[DFT (r2SCAN)] PbCO3 [Pmmn]: mean electron effective mass = 1.83 electron masses
[rVV10] C10H6O6 [C2/c], at 4.5 GPa: mean electron effective mass = 2.22 electron masses
[DFT (r2SCAN)] KBa2O6Cl [R-3m]: mean electron effective mass = 0.67 electron masses
[rVV10] C8H18N2S4 [C2/m]: mean electron effective mass = 1.59 electron masses
[r2SCAN+D3(BJ)] C3H20N4O10 [Fmm2], at 2 GPa: mean electron effective mass = 0.63 electron masses
[vdW-DF-cx] Ba2CdB2O6 [R-3m]: mean electron effective mass = 0.42 electron masses
[LAK] CdBe4S3Te2 [Imm2], +3.38% shear strain between [001] and [100]: mean electron effective mass = 0.63 electron masses
[DFT-PBEsol] B7N5P2 [I-4m2]: mean electron effective mass = 0.81 electron masses
[DFT (r2SCAN)] Co4AsP3O4 [Cm]: mean electron effective mass = 0.93 electron masses
[r2SCAN+rVV10] cinnabar-type HgSe [P3_221], +1.2% shear strain between [11-20] and [1-100]: mean electron effective mass = 0.62 electron masses [observed: unstrained HgSe (zinc blende, F-43m): electron mass = 0.03 m_e]
[DFT (r2SCAN)] Ba2ZnO3 [Immm], +2% uniaxial strain along [100]: mean electron effective mass = 0.62 electron masses
[r2SCAN+rVV10] C5H8Te3 [C2/c], at 6 GPa: mean electron effective mass = 0.27 electron masses